{"compound": "barium lutetium copper sulfide BaLuCuS₃", "space_group": "Cmcm", "method": "DFT-PBEsol", "lattice constant a [Å]": 3.919, "lattice constant b [Å]": 13.33, "lattice constant c [Å]": 9.941, "density [g/cm³]": 6.036, "mean distance to the nearest neighbour [Å]": 2.502, "mean distance from Cu to its 4 nearest neighbours [Å]": 2.332}
{"compound": "manganese nickel fluoride MnNiF₆", "space_group": "R3̄", "system": "magnesium substitutional on manganese (MgMn), 1 in 4", "method": "DFT (r2SCAN)", "lattice constant a [Å]": 4.926, "lattice constant c [Å]": 13.16, "mean distance from the doped site to its 6 nearest neighbours [Å]": 1.967, "change in volume per atom [%]": 0.989}